Simulation summary

1. Ba<sub>2</sub>AgHg<sub>4</sub>Sb<sub>3</sub> (space group P-4m2): r2SCAN meta-GGA V/N 30.2 Å^3/atom
2. germanium disulfide (space group P6<sub>3</sub>/mmc): RPA@r2SCAN energy per atom referenced to the P3121 structure 454.8 meV atom⁻¹